[r²SCAN] intermetallic Sc4Ru2RhIn (R-3m): electrons per atom (filled shells, In 5s) = 1.2, band centre from the Fermi level (filled shells, In 5s) = -6.38 eV, electrons per atom (filled shells, In 5p) = 2.6, band centre from the Fermi level (filled shells, In 5p) = -2.48 eV
[r²SCAN] intermetallic TiPdAu4 (C2/m): states at the Fermi level per eV per atom of its element (Ti 3d) = 1.39, states at the Fermi level per eV per atom of its element (Pd 4d) = 0.30, states at the Fermi level per eV per atom of its element (Au 5d) = 0.073